harmonic transition-state theory on optB88-vdW//rev-vdW-DF2 gives the dissociation step *CH3C(C)C(CC)CHCHCC → *CCCHCHCCC + *CH3CC on the (0001) facet of Ru (remark: the same calculation in rev-vdW-DF2 missed its lab check on barriers) a log10 of the forward rate constant in s⁻¹ at 200 °C of 3.4, a log10 of the forward rate constant in s⁻¹ at 300 °C of 5.2, a log10 of the forward rate constant in s⁻¹ at 400 °C of 6.5 and a common logarithm of the rate constant of the back reaction in s⁻¹ per site, at 300 °C and unit coverages of 3.9. harmonic transition-state theory on rev-vdW-DF2 gives the reaction Mo((CH3)3CN)2Cl2* + Zn* → Mo((CH3)3CN)2Cl* + ZnCl* on Mo(110) (remark: this method missed its lab check on barriers) a common logarithm of the rate constant of the forward reaction in s⁻¹ per site, at 200 °C and unit coverages of 7.7, a common logarithm of the rate constant of the forward reaction in s⁻¹ per site, at 300 °C and unit coverages of 8.7, a common logarithm of the rate constant of the forward reaction in s⁻¹ per site, at 400 °C and unit coverages of 9.4 and a common logarithm of the rate constant of the back reaction in s⁻¹ per site, at 300 °C and unit coverages of 12.1.